Simulation summary

When HBr adsorbed on bare NiO(100) (coverage 0.73 per nm², reacted: split into Br (on Ni) and H (on O), 1 Br-H bond opened) is calculated with r2SCAN+rVV10 (remark: no Hubbard U), the summed Bader charge over the original adsorbate atoms is -0.05 e, the adsorption-induced change in vacuum level, ΔE_vac is 0.81 eV and the magnitude of the net Hirshfeld spin moment on the adsorbate is 0.07 μB.